Calculated properties

compound & case & functional & remark & result \\
\hline
a-Al$_2$O$_3$/largely disordered Tl$_3$Cr interface, with 4.5 interfacial O atoms per nm² & - & r2SCAN meta-GGA & a learned potential made the glass & electrode work function (WF) after interface cleavage 4.257 eV \\
a-Ca$_{0.7}$Y$_{0.3}$O$_{1.15}$/4H-SiC gate stack & - & r²SCAN with hybrid band edges & a learned potential made the glass & valence band offset (VBO, barrier for holes) 2.99 eV \\
Fm-3m Ir(100) on F-43m CdSe(100) & - & r²SCAN+rVV10 & - & shortest film–substrate distance 2.48 Å; interface dipole potential step ΔV -0.64 eV \\
a-Al$_2$O$_3$/AuSn interface & - & r2SCAN meta-GGA & a learned potential made the glass & electrode work function (WF) after interface cleavage 4.323 eV; unrelaxed work of separation 0.486 J/m2 \\
ZrSi2 on ZnO(10-10) & - & r2SCAN meta-GGA & - & specific interfacial energy -1.79 J/m2 \\
MgAu/SiGe(110) & - & r²SCAN with HSE06 band edges & this method failed its lab check & φ$_{Bn}$ 0.84 eV; φ$_{Bp}$ 0.20 eV \\
rhombohedral RbHoS$_2$(0001)/trigonal SrMg$_2$Bi$_2$(0001) interface & - & r²SCAN+rVV10 & - & work of interfacial separation 0.17 J/m2; shortest film–substrate distance 3.68 Å; interface dipole potential step ΔV -0.82 eV \\
La0.5Y0.5ScO3/SrZrO3 on SrZrO3(001) & - & a dielectric-dependent hybrid + spin-orbit coupling & - & valence-band offset (first layer minus the second layer) 0.596 eV; calculated band gap of the first layer 6.036 eV; calculated band gap of the second layer 5.925 eV \\
tetragonal CdSnAs$_2$(100)/chalcopyrite CuAlTe$_2$(001) junction, lattice match 2 & - & r²SCAN+rVV10 & not checked against measurements & valence-band offset (film minus the substrate) -0.52 eV; conduction-band offset (film minus the substrate) -2.08 eV \\
SrZr$_{0.5}$Ti$_{0.5}$O$_3$/CaZr$_{0.75}$Ti$_{0.25}$O$_3$ heterojunction on SrTiO$_3$(001) & - & a dielectric-dependent hybrid + spin-orbit coupling & this method failed a lab check: barrier for electrons & conduction-band offset (second layer minus the first layer) 0.181 eV \\
amorphous Hf2La2O7 on Ge(001) & - & r²SCAN with dielectric-dependent hybrid r²SCAN band edges & a learned potential made the glass; this method failed its lab check & valence band offset (VBO, barrier for holes) 2.63 eV; IPE threshold 3.35 eV \\
tetragonal MgF$_2$(101)/orthorhombic MgB$_4$(001) interface & - & r²SCAN+rVV10 & - & work of interfacial separation 1.13 J/m2; shortest film–substrate distance 2.01 Å; interface dipole potential step ΔV -0.15 eV \\
fcc Co(110)/cubic ZnFe$_2$O$_4$(110) interface & - & r²SCAN+rVV10 & this method failed a lab check: work of separation & work of interfacial separation 2.28 J/m2 \\
MoSe$_2$ monolayer/As(0001) interface & - & r²SCAN+rVV10 with HSE06 band edges & this method failed a lab check: a barrier's change between two contacts, against spectra & φ$_{Bn}$ 0.541 eV; φ$_{Bp}$ 1.264 eV \\
InAs$_{0.125}$P$_{0.875}$/In$_{0.5625}$Ga$_{0.4375}$As heterojunction on InP(001) & - & HSE06 + spin-orbit coupling & - & conduction-band offset (second layer minus the first layer) -0.269 eV; valence-band offset (first layer minus the second layer) -0.364 eV; calculated band gap of the first layer 1.234 eV; calculated band gap of the second layer 0.601 eV \\
monoclinic Hf$_2$Te(001)/cubic ZrRu(100) interface & - & r²SCAN+rVV10 & - & work of interfacial separation 2.67 J/m2; shortest film–substrate distance 2.47 Å; work function difference (film minus the substrate) -0.61 eV \\
Fm-3m LaS(100) on R-3m PtCoO2(01-12) & - & r²SCAN+rVV10 & - & work of interfacial separation 2.17 J/m2; shortest film–substrate distance 2.27 Å; work function difference (film minus the substrate) -3.04 eV \\
R-3m KErTe2(0001) on Fdd2 Sr3As4(010) & - & r²SCAN+rVV10 & - & work of interfacial separation 0.53 J/m2; shortest film–substrate distance 3.15 Å; interface dipole potential step ΔV -1.99 eV \\
half-Heusler VFeSb(110)/SiO$_2$(100) (I$\bar{4}$2d) junction & - & r²SCAN+rVV10 with HSE06 band edges & - & valence-band offset (film minus the substrate) 4.09 eV; conduction-band offset (film minus the substrate) -2.29 eV \\
film of Ir(111) on CaTiO$_3$(100) (orthorhombic perovskite structure) & - & r²SCAN+rVV10 & this method failed a lab check: a work of adhesion's change between two substrates & work of separation (WoS) 1.07 J/m2; work of adhesion (limited to the metal's work of cohesion) 1.07 J/m2; contact angle θ 129 deg \\
Si in place of Ga at the interface of Pt(001) on GaN(0001) & 1.42×10¹⁴ per cm² & HSE06 hybrid DFT & a nearly equal site gives another shift; a lone dopant may differ; an idealized interface; the same calculation in r2SCAN failed its lab check on Si and Ge & energy difference ΔE (Ga site in the bulk-like region of GaN minus main interfacial site) 1.47 eV; energy on the Ga site in the third GaN atomic layer relative to the main interface site 0.00 eV; impurity energy on the Ga sublattice in the first atomic plane of GaN, referenced to the principal interfacial site 0.09 eV \\
HfSi on β-Ga2O3(100) & - & r2SCAN meta-GGA & - & specific interfacial energy -0.77 J/m2 \\
α-Pt$_2$Si(101)/cubic Ge(111) interface & - & r²SCAN+rVV10 & - & shortest film–substrate distance 2.42 Å \\
YPt$_2$/AlN(000$\bar{1}$) & - & r2SCAN meta-GGA & - & specific interfacial energy 1.67 J/m2 \\